Q: What does rVV10 give for IrSF in P3m1, No. 156?
A: The elastic modulus C13 is 33.29 GPa, the elastic modulus C33 is 51.85 GPa, the elastic modulus C44 is 20.84 GPa and the Poisson's ratio (Hill) is 0.264.

Task: estimate the DFT-PBEsol result for HgCsRbTe in F-43m, No. 216 (remark: without LO-TO splitting).
Answer: highest-frequency Γ mode without LO–TO splitting 78 cm^-1

Q: What does DFT-PBEsol give for ZnCo2V in P4/mmm, No. 123?
A: The E_f is -0.2 eV per atom.

Task: estimate the DFT-PBEsol result for InCu3O2 in R-3m (at 5 GPa).
Answer: DOS within ~0.2 eV of EF 0.113 states/eV per atom, direction-averaged Drude plasma frequency 2.275 eV, ωp (basal plane) 2.548 eV, intraband plasma frequency ωp (E ∥ c) 1.595 eV, (ρλ)_avg over directions 53.68 10⁻¹⁶ Ω m² and ρλ figure of merit for basal-plane transport 43.91 10⁻¹⁶ Ω m²

Q: What does DFT-r2SCAN give for InLi2NaP2 in P-3m1, No. 164?
A: The calculated density is 3.280 g/cm^3, the avg. NN distance rNN is 2.605 Å, the a-axis lattice constant is 4.172 Å, the lattice constant c is 7.176 Å and the mean In-site bond distance (CN = 6) is 2.858 Å.

Measurements on ZnO (phase not stated) find a band gap of 3.35 eV (bulk literature value).
Task: estimate the DD-PBE0 result for zinc(II) oxide in R3m, No. 160.
Answer: computed bandgap energy 2.4 eV

Q: What does rev-vdW-DF2 give for WKCsO2F4 in Cm, No. 8?
A: The volume is 18 A^3/atom.

Q: What does DFT-HSE06 give for AuNiIr4 in P4/mmm, No. 123?
A: The elastic modulus C33 is 364.6 GPa, the elastic modulus C44 is 137.3 GPa, the Poisson's ratio (Hill) is 0.294, the isotropic aggregate VP is 4.843 km s⁻¹, the isotropic aggregate VS is 2.615 km s⁻¹ and the Debye temperature from elastic wave velocities is 360.3 K.

Q: What does DFT-r2SCAN give for TiW4Ta2 in R-3m, No. 166?
A: The calculated density is 16.53 g/cm^3, the avg. NN distance rNN is 2.729 Å, the a-axis lattice constant is 4.556 Å, the lattice constant c is 19.19 Å and the mean Ti-site bond distance (CN = 8) is 2.775 Å.

Task: estimate the DFT-PBEsol result for GaNi2Ag in P4/mmm, No. 123.
Answer: incompressibility 173 GPa

Task: estimate the PBEsol+DMFT result for Ti2WS5Te in P3m1, No. 156.
Answer: highest long-lived on-site d-electron moment in the paramagnetic (PM) phase 0.253 μB, largest unscreened (instantaneous) d-shell local moment 1.560 μB and quasiparticle mass renormalization 1.158

Task: estimate the PET-OMAD-S (machine-learned potential) result for VAgSi2 in P4/mmm.
Answer: E_f 0.0 eV per atom

Q: What does DD-r2SCANH give for La2SeSO6Cl2 in Pm, No. 6?
A: The computed bandgap energy is 7.4 eV.

Task: estimate the DFT-HSE06 result for BiZn2Ba2SbF2 in P4mm, No. 99 (remark: without LO-TO splitting).
Answer: highest-frequency Γ mode without LO–TO splitting 232 cm^-1

Task: estimate the DFT-PBEsol result for PbCrS2 in R-3m, No. 166.
Answer: calculated density 6.363 g/cm^3, avg. NN distance rNN 2.481 Å, a-axis lattice constant 3.434 Å, lattice constant c 24.79 Å and mean Pb-site bond distance (CN = 2) 2.863 Å

Q: What does DFT-HSE06 give for Pb4MgS4Se in C2/m, No. 12?
A: The computed bandgap energy is 1.1 eV.

Q: What does OFR2 give for GaTi4C2P in P-6m2, No. 187?
A: The volume is 13 A^3/atom.

Q: What does DFT-HSE06 give for ordered AgGaSe0.5S0.5Te in C2, No. 5 (-0.5% equibiaxial strain in (001))?
A: The lowest q = 0 optical phonon frequency ν_opt (minus sign if imaginary) is 28.66 cm^-1.

Task: estimate the DFT (LDA) result for GaAlPdRu in Pmmm, No. 47.
Answer: DOS within ~0.2 eV of EF 0.305 states/eV per atom and average vF 5.506 10⁵ m/s

Task: estimate the LAK result for Y6Sb3Te2Se in C2/m, No. 12 (remark: doubtful: it includes the strain energy of another functional's geometry).
Answer: Y2SbTe–Y2SbSe mixing energy (P4/mmm endmembers as reference) -2.832 meV per atom

Q: What does BEEF-vdW give for PbSnSr2Si in Pm, No. 6 (keeping the Sr2SnSiGe lattice)?
A: The DOS within ~0.2 eV of EF is 0.341 states/eV per atom.

Q: What does DFT-r2SCAN give for Al2NiTi in Cmcm, No. 63?
A: The E_f is -0.6 eV per atom.

Q: What does r2SCAN+D3(BJ) give for Sn2PtPdS8 in P-1, No. 2?
A: The a-axis lattice constant is 5.936 Å, the lattice constant b is 7.172 Å, the lattice constant c is 7.173 Å, the calculated density is 5.320 g/cm^3, the avg. NN distance rNN is 2.421 Å and the minimum first-shell coordination distance d_min of S is 2.389 Å.

Q: What does DFT-PBEsol give for ordered PbS0.5Se0.25Te0.25 in I-4m2, No. 119 (at p = 1 GPa)?
A: The volume is 28 A^3/atom.

Task: estimate the PET-OMat-S (machine-learned potential) result for RhCdF6 in R-3, No. 148 (remark: without LO-TO splitting).
Answer: highest-frequency Γ mode without LO–TO splitting 568 cm^-1

Task: estimate the DFT-PBEsol result for calcium magnesium dioxide in Pmmn, No. 59.
Answer: average electronic part of the relative permittivity 3.639 and mean long-wavelength refractive index 1.908

Experimentally, CuAu3 (phase not stated) has a formation enthalpy of -16.1 kJ/mol (298 K).
Q: What does DFT-PBEsol give for CuAu3 in P4/mmm, No. 123?
A: The E_f is 0.0 eV per atom.

Q: What does SCAN give for NaAg3HfSe4 in P-43m?
A: The volume is 27 A^3/atom.

Q: What does DFT-PBEsol give for ordered In0.8Al0.2P0.8As0.2 in I-4m2, No. 119?
A: The incompressibility is 68 GPa.

Q: What does DFT-PBEsol give for Y4BNS2 in P2/m, No. 10?
A: The E_f is -1.6 eV per atom.

Q: What does DFT-HSE06 give for HgNa2Br3Cl in Cm, No. 8 (remark: without LO-TO splitting)?
A: The highest-frequency Γ mode without LO–TO splitting is 278 cm^-1.

Task: estimate the DFT-PBEsol result for PtMo2W in Ama2, No. 40.
Answer: volume 15 A^3/atom